DFT results

formula & case & theory & remark & result \\
\hline
clean (0001) surface of ruthenium & band of the umbrella of CH3 bonded to N (mixed with the antisymmetric deformation of CH3 bonded to N; 7 modes per cell) at the reacting site after the step Ti(NMe2)4 → Ti(NMe2)3* + NMe2*, 1.0 nm² cell & r2SCAN+rVV10 & not checked against measurements; the product may have lower forms & surface-normal component of the infrared intensity per cell 2.9 km/mol \\
α-cristobalite SiO2(101) with 4.9 single silanols per nm² & band of the bend of OH bonded to Si (mixed with the Si-O stretch of OH bonded to Si; motion of the slab's own bonds; the lower in wavenumber of 2 such; one mode per cell) at the reacting site before the step O-MoCl4* + BEt3 → O-MoEtCl3* + BEt2Cl (earlier: MoCl5 binds at O-H and loses Cl as HCl), 1.6 nm² cell & rev-vdW-DF2 & not checked against measurements & surface-normal component of the infrared intensity per cell 0.9 km/mol \\
amorphous InGaZnO4 with 6.9 OH per nm² & band of the skeletal bend at C bonded to three C and N (mixed with the rock of CH3 bonded to C; the highest in wavenumber of 3 such; one mode per cell) at the reacting site before the step O-H* + O-SiH2(NHtBu)* → (O)2SiH2* + tBuNH2 (earlier: SiH2(NHtBu)2 binds at O-H and loses NHtBu as tBuNH2), 1.2 nm² cell & rev-vdW-DF2 & not checked against measurements; one small patch, and a learned potential made the glass & surface-normal component of the infrared intensity per cell 0.0 km/mol \\
adsorbate-free monoclinic HfO$_2$($\bar{1}$11) & band of the Hf-O stretch of O bonded to three Hf and Mo (mixed with the Mo-O stretch of O bonded to three Hf and Mo; one mode per cell) at the reacting site after the step MoCl5 → MoCl4* + Cl*, 1.3 nm² cell & r2SCAN+rVV10 & not checked against measurements; the product may have lower forms; less sure, as it couples to atoms that were held & surface-normal component of the infrared intensity per cell 47 km/mol \\
Mo(110) with 0.5 ML O in threefold hollows, (2×1) & band of the wag of NH2 bonded to Mo and N (one mode per cell) at the reacting site after the step N2H4 → NHNH2* + H* (N2H4 dissociates at a bond to H), 1.1 nm² cell & r2SCAN+rVV10 & not checked against measurements; the product may have lower forms & surface-normal component of the infrared intensity per cell 19 km/mol \\
Ir(111), with a quarter layer of O in fcc hollows (2×2) & band of the skeletal bend at C bonded to three C and Pt (mixed with the Pt-C stretch of CH bonded to two C, Ir and Pt; the lower in wavenumber of 2 such; one mode per cell) at the reacting site after the step Pt(MeCp)Me3 → C9H15Pt* + H* (Pt(MeCp)Me3 dissociates at a C-H bond of the ring's methyl), 1.0 nm² cell & rev-vdW-DF2 & not checked against measurements; the product may have lower forms & surface-normal component of the infrared intensity per cell 9.2 km/mol \\
clean alpha-Al$_2$O$_3$ (0001) & band of the rock of CH3 bonded to Si (the 3rd highest in wavenumber of 3 such; one mode per cell) at the reacting site after the step SiMe3(NMe2) → SiMe3* + NMe2*, 1.4 nm² cell & PBEsol & not checked against measurements; other bonds also changed, which the equation doesn't show; the product may have lower forms; rough, from few k-points & I$_{IR}$ per cell (in-plane, x + y) 7.5 km/mol \\
clean, 2×1-reconstructed (001) face of silicon & band of the Si-H stretch of SiH bonded to C and two Cl (one mode per cell) at the reacting site after the step SiH2Cl2(g) → SiHCl2* + H* (at the two atoms of one dimer (bare Si and bare C)), 2.4 nm² cell & PBEsol & not checked against measurements; the product may have lower forms & surface-normal component of the infrared intensity per cell 0.2 km/mol \\
clean (111) surface of rhodium & band of the scissor of NH2 bonded to N and Rh (one mode per cell) at the reacting site after the step N2H4 → NHNH2* + H* (N2H4 dissociates at a bond to H), 1.0 nm² cell & r2SCAN+rVV10 & not checked against measurements; the product may have lower forms & surface-normal component of the infrared intensity per cell 18 km/mol \\
β-Si$_3$N$_4$(0001) with surface densities of 6.0 nm⁻² for NH$_2$ and 6.0 nm⁻² for NH & band of the wag of NH2 bonded to Hf and Si (mixed with the twist of NH2 bonded to Hf and Si; the 2nd highest in wavenumber of 4 such; one mode per cell) at the reacting site after the step N-H* + HfBr4 → N-HfBr3* + HBr, 1.5 nm² cell & PBEsol & not checked against measurements; the product may have lower forms; rough, from few k-points & I$_{IR}$ per cell (in-plane, x + y) 320 km/mol \\
clean, 2×1-reconstructed (001) face of germanium & band of the Ge-P stretch of PH2 bonded to Ge (one mode per cell) at the reacting site after the step PH3(g) → PH2* + H* (at the two atoms of one dimer (bare Ge and bare Ge)), 2.6 nm² cell & PBEsol & not checked against measurements; the product may have lower forms & surface-normal component of the infrared intensity per cell 1.3 km/mol \\